Calculated properties

Task: estimate the PET-OMat-S (machine-learned potential) result for the (11-20) surface of In3Al2P4As (R3m) (6.1 Å film).
Answer: surface energy 0.63 J/m²

Task: estimate the MS2 result for the (11-20) surface of InGaTe2 (R-3m) (4.2 Å film) (remark: doubtful: it includes the strain energy of another functional's geometry).
Answer: surface energy 0.20 J/m²

Q: What does PET-OMat-S (machine-learned potential) give for a ScTaRu2Si2(100) slab (Pmn2_1) (8.0 Å film)?
A: The surface energy is 2.31 J/m².

Task: estimate the PW91 result for a BeZn2S2Se(11-20) slab (P3m1) (3.7 Å film) (remark: doubtful: it includes the strain energy of another functional's geometry).
Answer: surface energy 0.22 J/m²

Q: What does DFT-PBEsol give for the (100) surface of Cs2SnBrCl5 (I4mm) (3.7 Å film)?
A: The surface energy is 0.11 J/m².

Q: What does DFT-PBE give for a MoGeSi(110) slab (I4mm) (7.0 Å film)?
A: The surface energy is 1.88 J/m².

Q: What does DFT-PBE give for an ordered W0.5Mo0.5C(100) slab (Imm2) (5.8 Å film)?
A: The surface energy is 3.54 J/m².

Measurements on K (bcc, Im-3m) find a mean surface energy of 0.149 J/m².
Task: estimate the DFT-PBE result for the (111) surface of K (Im-3m) (10.5 Å film) (remark: doubtful: it includes the strain energy of another functional's geometry).
Answer: surface energy 0.13 J/m²

Task: estimate the RPBE result for the (10-10) surface of TaNb5N6 (P-62m) (8.9 Å film) (remark: doubtful: it includes the strain energy of another functional's geometry).
Answer: surface energy 2.81 J/m²

Task: estimate the PBEsol+D3 result for an ordered In0.8Ga0.2As(100) slab (Imm2) (8.6 Å film) (remark: doubtful: it includes the strain energy of another functional's geometry).
Answer: surface energy 0.72 J/m²

In the lab, the (001) surface of MgO (Fm-3m) shows a surface energy of 1.2 J/m² ((001) face, extrapolated to 0 K, cleavage or contact angle).
Task: estimate the DFT-PBE result for a MgO(001) slab (12.7 Å film).
Answer: surface energy 0.89 J/m²

Task: estimate the MACE-MPA-0 (machine-learned potential) result for a HfMoCN(11-20) slab (P3m1) (7.5 Å film).
Answer: surface energy 2.07 J/m²

Task: estimate the DFT-PBE result for the (10-10) surface of δ′-NbN (P63/mmc) (10.2 Å film) (remark: doubtful: it includes the strain energy of another functional's geometry).
Answer: surface energy 2.14 J/m²

Task: estimate the DFT-PBEsol result for the (11-20) surface of InGaPAs (R3m) (6.1 Å film).
Answer: surface energy 0.63 J/m²

Q: What does EAM (force field) give for a Co2Ni2Cu(001) slab (Immm) (6.2 Å film)?
A: The surface energy is 2.29 J/m².

Q: What does DFT-PBE give for a Hf2TiCN2(001) slab (I4/mmm) (20.6 Å film)?
A: The surface energy is 0.96 J/m².

Q: What does PET-OMAD-S (machine-learned potential) give for the (010) surface of Zr3WRu2Si3 (Amm2) (5.9 Å film)?
A: The surface energy is 2.51 J/m².

Q: What does DFT-PBE give for a RhPt(10-10) slab (R-3m) (3.9 Å film)?
A: The surface energy is 2.18 J/m².

Task: estimate the PET-MAD-S 1.6 (machine-learned potential) result for the (001) surface of SrTe2 (Pa-3) (4.0 Å film).
Answer: surface energy 0.30 J/m²

Task: estimate the DFT-PBEsol result for a wurtzite ZnS(11-20) slab (P6_3mc) (3.8 Å film) (remark: doubtful: it includes the strain energy of another functional's geometry).
Answer: surface energy 0.39 J/m²

Q: What does MACE-MPA-0 (machine-learned potential) give for the (100) surface of TiNbO4 (Cmmm) (6.6 Å film)?
A: The surface energy is 0.51 J/m².

Task: estimate the DFT-PBEsol result for a rock-salt ScN(001) slab (9.0 Å film) (remark: doubtful: it includes the strain energy of another functional's geometry).
Answer: surface energy 1.38 J/m²

As measured, Pd (fcc, Fm-3m) has a mean surface energy of 2.1 J/m².
Task: estimate the DFT (LDA) result for the (10-10) surface of hcp Pd (P63/mmc) (7.1 Å film) (remark: doubtful: it includes the strain energy of another functional's geometry).
Answer: surface energy 1.85 J/m²

Task: estimate the DFT-PBEsol result for an ordered TiGe0.5Si1.5(010) slab (P2/c) (8.3 Å film).
Answer: surface energy 1.70 J/m²

Task: estimate the PET-OMat-S (machine-learned potential) result for a L10 TiGa(110) slab (21.6 Å film).
Answer: surface energy 1.38 J/m²

Q: What does DFT-PBEsol give for an AgCuSn(001) slab (I4/mmm) (12.6 Å film)?
A: The surface energy is 0.61 J/m².

Q: What does PBE+D3(BJ) give for an ordered Cd0.5Zn0.5O(11-20) slab (P3m1) (6.9 Å film) (remark: doubtful: it includes the strain energy of another functional's geometry)?
A: The surface energy is 1.05 J/m².

Q: What does EAM (force field) give for a TiAl2(100) slab (Cmmm) (3.9 Å film)?
A: The surface energy is 1.08 J/m².

Task: estimate the DFT (LDA) result for the (001) surface of Pd4Se (P-421c) (5.6 Å film) (remark: doubtful: it includes the strain energy of another functional's geometry).
Answer: surface energy 1.50 J/m²

Q: What does MACE-MPA-0 (machine-learned potential) give for the (110) surface of TaNO (C2/m) (3.7 Å film)?
A: The surface energy is 0.84 J/m².

When SrF2 (fluorite, Fm-3m) is measured, the surface energy is 0.26 J/m² (controlled cleavage).
Task: estimate the DFT-PBEsol result for a cubic SrF2(110) slab (4.1 Å film).
Answer: surface energy 0.51 J/m²

Task: estimate the DFT-PBE result for an In4GaAs2Bi3(100) slab (I-4m2) (9.2 Å film).
Answer: surface energy 0.27 J/m²